First-principles data

Cu3TaNbO8 (space group P1) by DFT (PBEsol) (remark: not the ground state) -> polycrystalline longitudinal sound velocity 5.216 km s⁻¹, polycrystalline shear wave velocity 2.733 km s⁻¹, Debye temperature from elastic constants 403.7 K